[r2SCAN+rVV10 shifted to the HSE06 gap] Cs2RbK3Br6 in C2/m: zero-frequency electronic refractive index = 1.62, clamped-ion dielectric permittivity ε(∞) = 2.62, RI at 589 nm = 1.64, birefringence Δn at long wavelengths = 0.003, birefringence at 589 nm = 0.004, constringence = 38
[r²SCAN] NPSc3 in Cmcm: average Bader charge of Sc = 1.47 e, average Bader charge of P = -2.16 e, average Bader charge of N = -2.04 e
[r²SCAN] Sc2Mo3Si4 in Pnma: V/N = 16 Å³/atom
[r²SCAN] TaMnFe in Imma: Ta spin moment magnitude (with SOC) = 0.47 μB, Mn spin moment magnitude (with SOC) = 2.36 μB, Fe spin moment magnitude (with SOC) = 2.15 μB, net spin magnetisation including spin-orbit coupling = 3.76 μB per formula unit
[r²SCAN] BaPd2S4 in P21/m: elastic modulus c11 = 86.5 GPa, elastic modulus c12 = 42.8 GPa, elastic modulus c13 = 43.5 GPa, elastic modulus c22 = 97.6 GPa, elastic modulus c23 = 32.6 GPa, elastic modulus c33 = 64.6 GPa
[HSE] potassium calcium copper chloride KCaCu2Cl6 in P-1: calculated single-spin-channel band gap = 5.71 eV
[HSE] CsO5PV in P2_12_12_1: highest V on-site moment magnitude within atom-centered spheres = 0.70 μB
[r²SCAN] sodium cerium plutonium sulfide NaCePu2S4 in P2/m: density of states at the Fermi energy including spin-orbit interaction = 0.47 per eV per atom